| Compound | Space group | System | Method | Remark | Indium-115 isotropic HFC constant [MHz] | ¹¹⁵In dipolar hyperfine coupling T (A∥ = A_iso + 2T) [MHz] |
|---|---|---|---|---|---|---|
| InGaZnO4 | P2/m | vacancy–Al defect pair (V_In–Al_Zn), Ga and Zn ordered in rows, charge -1, spin 1/2, on the In site with 6 O at a mean 2.19 Å, about Cs symmetry, nucleus: In with 6 O at 2.15 to 2.22 Å, 3.83 Å from the atom with the most spin | DFT-HSE06 | the isotropic part lacks core polarization | -2.22 | 0.39 |
| bixbyite In2O3 | Ia-3 | Fe-for-In substitution (Fe_In), charge 0, spin 5/2, on the In site with 6 O at a mean 2.19 Å, about C2 symmetry, nucleus: In with 6 O at 2.17 to 2.21 Å, 3.8 Å from the atom with the most spin, mean of 2 alike | PBEsol on HSE06 geometries | the isotropic part lacks core polarization | 9.06 | 0.79 |
| diamond cubic Si | - | Zn–In defect pair (Zn_Si–In_Si), charge 0, spin 1/2, about Cs symmetry, nucleus: In with 3 Si at 2.52 to 2.54 Å and 1 Zn at 2.89 Å, part of the defect, 3.94 Å from the atom with the most spin | DFT-HSE06 | the cell is far too small for this state; the isotropic part lacks core polarization | -68.9 | 18.7 |
| zinc-blende InP | - | P vacancy (V_P), charge 0, spin 1/2, about D2d symmetry, nucleus: In with 3 P at 2.57 to 2.65 Å, with the most spin, mean of 4 alike | r2SCAN on HSE06 geometries | this charge is never the stable one; a mean over unlike nuclei or directions; the isotropic part lacks core polarization; in a test radical the isotropic part was over 25% off the all-electron value | 944 | 36.7 |
| alpha-Al2O3 | R-3c | In on Al's site, charge +1, spin 1/2, about C1 symmetry, nucleus: In with 6 O at 1.99 to 2.37 Å, part of the defect, 2.37 Å from the atom with the most spin | PBEsol on HSE06 geometries | the isotropic part lacks core polarization | -100 | 6.02 |